C5H12BaCl2O11P2 (C2/m); r2SCAN+rVV10; electron mass (along b) 1.7 m_e; electron mass (at 2° from a) 9.4 m_e
Ra2Cu2CmNbO8 (P4/mmm); r2SCAN meta-GGA; electron mass (in the ab plane) 0.71 m_e; electron mass (along c) 9.9 m_e
Na4LiCo3O8 (C2/m); r2SCAN+U; electron mass (along b) 1.1 m_e; electron mass (at 4° from c) 2.4 m_e; electron mass (at 4° from the normal to the bc plane) 9.2 m_e
CsSrNbO4 (P2_1/m); r2SCAN meta-GGA; electron mass (along b) 0.53 m_e; electron mass (at 8° from the normal to the bc plane) 0.54 m_e; electron mass (at 8° from c) 0.77 m_e
Sr3La4O9 (Cc); r2SCAN meta-GGA; electron mass (along b) 2.4 m_e; electron mass (at 5° from [101]) 2.4 m_e; electron mass (at 4° from [10−1]) 3.3 m_e
Pb5Ge3O11 (P-6); r2SCAN meta-GGA; electron mass (in the ab plane) 4.3 m_e
mercury(II) hydroxide nitrate (P2_1/c); r2SCAN+rVV10; electron mass (along b) 0.55 m_e; electron mass (at 13° from the normal to the bc plane) 0.60 m_e; electron mass (at 13° from c) 0.96 m_e
LaPTe (Pnma); r2SCAN+rVV10; electron mass (along a) 0.50 m_e; electron mass (along b) 0.73 m_e; electron mass (along c) 16 m_e
K2MgZr2S6 (C2/m); r2SCAN+rVV10; electron mass (along b) 0.64 m_e; electron mass (at 8° from a) 0.82 m_e; electron mass (at 8° from the normal to the ab plane) 2.2 m_e
RuSbO4 (P2/c); r2SCAN meta-GGA; electron mass (at 3° from [10−1]) 2.0 m_e; electron mass (along b) 6.3 m_e; electron mass (at 10° from [101]) 12 m_e
C7H10S2 (Fdd2); r2SCAN+rVV10; electron mass (along b) 2.5 m_e; electron mass (along a) 5.3 m_e; electron mass (along c) 7.8 m_e
C22H22N6O4 (P-1); r2SCAN+rVV10; electron mass (at 8° from the normal to the bc plane) 5.3 m_e; electron mass (at 15° from [01−1]) 7.7 m_e; electron mass (at 7° from [011]) 18 m_e
RbLiThSe3 (Cmcm); r2SCAN+rVV10; electron mass (along a) 0.55 m_e; electron mass (along b) 1.1 m_e; electron mass (along c) 1.6 m_e
NaAg2Br3 (I4/mmm); r2SCAN+rVV10; electron mass (in the ab plane) 0.25 m_e; electron mass (along c) 0.27 m_e
Cs2NaTiF6 (C2/m); r2SCAN+U; electron mass (along b) 38 m_e
ordered TiI0.5Cl2.5 (Amm2); r2SCAN+U+rVV10; electron mass (along a) 4.1 m_e; electron mass (along c) 11 m_e; electron mass (along b) 26 m_e
BaMgZnO3 (Cmcm); r2SCAN meta-GGA; electron mass (along b) 0.31 m_e; electron mass (along a) 0.37 m_e; electron mass (along c) 0.38 m_e
TlFe3(CO3)4 (C2); r2SCAN+U; electron mass (along b) 3.6 m_e; electron mass (along a) 8.6 m_e
BaYAgTe2S (Cmcm); r2SCAN+rVV10; electron mass (along a) 0.31 m_e; electron mass (along b) 0.63 m_e; electron mass (along c) 0.83 m_e
Al2CrCl8 (Pca2_1); r2SCAN+U+rVV10; electron mass (along c) 14 m_e; electron mass (along a) 43 m_e
CDP (P2_1/m); r2SCAN meta-GGA; electron mass (at 9° from [10−1]) 0.46 m_e; electron mass (across that direction) 0.49 m_e
K2CrHf2S6 (C2/m); r2SCAN meta-GGA; electron mass (at 3° from a) 1.3 m_e; electron mass (along b) 1.5 m_e; electron mass (at 3° from the normal to the ab plane) 13 m_e
RbV2O4(IO3)3 (Ima2); r2SCAN meta-GGA; electron mass (along a) 3.1 m_e; electron mass (along b) 6.0 m_e; electron mass (along c) 9.8 m_e
Sr2EuSbO6 (R-3); r2SCAN meta-GGA; electron mass (in the ab plane) 8.8 m_e; electron mass (along c) 4.8 m_e